First-principles data

Q: What does r2SCAN + spin-orbit coupling give for holes in Ba2CaO3 (P-3m1)?
A: The peak thermoelectric power factor per relaxation time at room temperature is 25 ×10¹⁰ W/(m K² s), the peak thermoelectric power factor per relaxation time at 600 K is 41 ×10¹⁰ W/(m K² s) and the peak thermoelectric power factor per relaxation time at 900 K is 45 ×10¹⁰ W/(m K² s).

Q: What does HSE06 + spin-orbit coupling give for conduction-band electrons in Ti$_{3}$TeO$_{8}$ (P1)?
A: The peak thermoelectric power factor per relaxation time at room temperature is 12 ×10¹⁰ W/(m K² s), the peak thermoelectric power factor per relaxation time at 600 K is 17 ×10¹⁰ W/(m K² s) and the peak thermoelectric power factor per relaxation time at 900 K is 18 ×10¹⁰ W/(m K² s).

Task: estimate the r²SCAN result for AgBO$_{2}$ (I$\bar{4}$2d).
Answer: maximum e$_{33}$ over all directions 0.04 C/m2, maximum longitudinal piezoelectric strain coefficient 0.1 pC/N, largest shear component of the piezoelectric strain tensor 1.8 pC/N, magnitude of the piezoelectric charge constant under hydrostatic pressure 0.0 pC/N, maximum longitudinal piezoelectric voltage coefficient g$_{33}$* 1.4 mV m/N and maximum k_t² 0.0 %

Q: What does r²SCAN give for beryl (Be$_{3}$Al$_{2}$Si$_{6}$O$_{18}$) (at 300 K)?
A: The κ$_{L}$ ∥ a (within one 100 nm grain) is 6.5 W/mK, the lattice contribution to the thermal conductivity along b within one grain of size 100 nm is 6.5 W/mK and the single-grain lattice thermal conductivity κ$_{l}$ (c axis, 100 nm grain) is 9.6 W/mK.

Task: estimate the HSE06 + spin-orbit coupling result for conduction-band electrons in Rb$_{2}$S$_{2}$ (P$\bar{6}$2m).
Answer: Seebeck coefficient S at room temperature and doping concentration 1e+18 cm⁻³ -451 μV K⁻¹, Seebeck coefficient S at room temperature and doping concentration 1e+19 cm⁻³ -258 μV K⁻¹, Seebeck coefficient S at room temperature and doping concentration 1e+20 cm⁻³ -98 μV K⁻¹ and Seebeck coefficient S at room temperature and doping concentration 1e+21 cm⁻³ -41 μV K⁻¹

Q: What does r²SCAN give for BaIn2O4 (Pnma) (at 300 K)?
A: The phonon thermal conductivity is 6.2 W/mK, the isotopically pure κ$_{ph}$ is 6.2 W/mK, the phonon thermal conductivity for a grain size of 100 nm is 4.2 W/mK, the lattice component of thermal diffusivity is 2.5 mm²/s, the volumetric heat capacity at constant volume is 2.45 MJ/(m³ K) and the heat-capacity-weighted anharmonic linewidth (% of frequency) is 2.2.

Task: estimate the r²SCAN result for Er2Sn2O7 (Fd-3m) (at 300 K).
Answer: third- to second-order force ratio F$_{3}$/F$_{2}$ in percent at classical thermal displacements 13, four-phonon share of heat-carrying phonon scattering in per cent 16 and coherences' conductivity κ$_{C}$ as a percentage of total lattice thermal conductivity 18

Task: estimate the r²SCAN result for Be2Ge2As3P (C2).
Answer: largest ω$_{LO}$ among the polar modes 579 cm⁻¹

Task: estimate the r²SCAN result for Ba2Ga2SiO7 (P21) (remark: signs depend on the cell's orientation).
Answer: EO coefficient r32 0.36 pm/V, EO coefficient r52 0.30 pm/V, EO coefficient r63 0.29 pm/V, EO coefficient r41 -0.21 pm/V, EO coefficient r22 -0.13 pm/V and EO coefficient r61 0.09 pm/V

Task: estimate the r²SCAN result for Ag$_{3}$HfF$_{7}$ (Cm) (remark: signs depend on the cell's orientation).
Answer: NLO coefficient d33 -2.52 pm/V, NLO coefficient d13 0.92 pm/V, NLO coefficient d11 0.59 pm/V, NLO coefficient d32 -0.55 pm/V, NLO coefficient d12 0.17 pm/V and NLO coefficient d31 0.06 pm/V

Task: estimate the r²SCAN result for RbSbO$_{2}$ (C2/c) (at 300 K).
Answer: median v$_{g}$ of heat-carrying phonons along the κ$_{max}$ direction 2.0 km/s and median relaxation time τ of the heat carriers in the direction of maximum thermal conductivity 4.7 ps

Q: What does r²SCAN give for Ca$_{2}$InRuO$_{6}$ (P2$_{1}$/c) (at 300 K)?
A: The wavenumber below which modes carry 50% of the heat in a polycrystal with 100 nm grains is 83 cm⁻¹ and the wavenumber below which modes carry 90% of the heat in a polycrystal with 100 nm grains is 231 cm⁻¹.